Simulation summary

WC gives VMoGeSi<sub>3</sub> in Amm2, #38 a cell volume per atom of 13 Å3/atom. DFT-PBE gives Mg<sub>3</sub>In<sub>2</sub>N<sub>4</sub> in C2/c, #15 a cell volume per atom of 14 Å3/atom.